Simulation summary

We ran DFT-HSE06 on a C_{O} center in rhombohedral YOF [R-3m, no. 166] and found that its luminescence band width at 300 K for capture of a hole by the defect with charge +1 is 0.79 eV.
We ran ωB97X-D3(BJ) on gaseous Zn(OH)2 (name: dihydroxozinc) and found that its q_Hirshfeld(Zn) is 0.61 e and its Hirshfeld charge per hydroxo ligand is -0.31 e.
When L21 ScCu2In is calculated with DFT-PBEsol, the unit-cell parameter a is 6.317 Å. In experiments on ScCu2In (Fm-3m), a = 6.362 Å (MnCu2Al type).
When an asymmetric tilt grain boundary in fcc Cu with tilt axis [110], θ = 34.3° and GB planes (-6 6 5)/(1 -1 -3) is calculated with LAK + Landauer transport (remark: the same calculation in r2SCAN missed its lab check; may depend on the cell's size), the specific resistance (resistance × area) is 0.184 fΩ m², the average reflection probability R for electrons incident from the (-6 6 5) grain is 16.2 %, the average reflection probability R for electrons incident from the (1 -1 -3) grain is 18.0 % and the area-normalised Landauer conductance, G/A is 0.9302 ×10¹⁵ S/m².
When Zr impurity replacing Hf at the 180° DW on (010) in the polar o-phase (Pca2_1) of Hf0.5Zr0.5O2 (with the tetragonal pattern kept and the polar layers in register, cations ordered in planes that alternate along c, at +1% biaxial strain across the polar axis, charge 0, defect at (0, 0, 0) of the non-polar parent's cell, one defect per 53 Å² of wall) is calculated with LDA on r²SCAN+rVV10 geometries (remark: not checked against measurements), the energy of attraction between the defect and the domain wall (negative if they repel) is 0.018 eV and the absolute energy difference between the two domains is 0.001 eV.
We ran transition-state theory on r²SCAN+rVV10 on the reaction Mo(CO)6 → Mo(CO)5* + CO* at a full inhibitor layer of butyltrihydroxysilane (bound by Si(nBu)(OH)3 → SiC4H11O3* + ½ H2; 5.4 per nm²), less one molecule per cell, on bare W(110) (1.48 nm² cell, gas at 10 Pa) (remark: not checked against measurements; from a constrained structure, not a true saddle; other bonds change too; the inhibitors move aside, over an unknown barrier; the product can fall back, so it assumes a further step that takes 1 s; the reference layer relaxed to a lower form; with estimated vibrations) and found that its log10 of the net rate per site in s⁻¹ at 150 °C, for this reaction in the absence of competing ones is -19.0, its log10 of the net rate per site in s⁻¹ at 250 °C, for this reaction in the absence of competing ones is -18.3 and its log10 of the net rate per site in s⁻¹ at 350 °C, for this reaction in the absence of competing ones is -17.9.
When B on the Al site at the 180° domain boundary on the (21-30) plane in wurtzite AlN (IDB* wall with one kink per 2.5 unit cells, moving by kink propagation, q = 0, wall area per defect 123 Å²) is calculated with r²SCAN on r²SCAN+rVV10 geometries (remark: not checked against measurements), the E_a for the wall step through the defect, easier direction is 1.245 eV, the barrier to the wall stepping through the defect in the less favorable direction is 1.245 eV, the overall energy barrier for the domain wall to pass the defect, easier direction is 1.742 eV, the overall activation energy for the domain wall to cross the defect, harder direction is 1.743 eV and the energy barrier for moving the defect-free domain wall over the same wall area is 1.519 eV.
We ran r²SCAN+rVV10 on one NH3 molecule in borophosphosilicate glass (BPSG) with 3 B and 2 P atoms per 14 Si atoms (Si28B6P4O75 cell) (TS at the diffusion bottleneck of one supercell, ring containing 7 Si, 1 B, 1 P and 9 O, centred 2.09 Å from the nearest atom of the undistorted network, closest approach H···O 2.24 Å) (remark: the glass is a bond-switching model; a lower path may be missing) and found that its molecular Bader charge is 0.05 e, its longest intramolecular bond length is 1.017 Å, its maximum atomic displacement of the glass is 0.63 Å and its host strain energy is 0.57 eV.